* FMnO3Sr2 (100) (P4/nmm), film 9.5 angstroms in thickness: HSE12s (remark: not the ground state) magnetic moment 0.57 μB per atom
* LaPt intermetallic, (110) thin film, roughly 13 Å in thickness, outermost La sites occupied by Sm: r2SCAN magnetic moment 0.99 μB per atom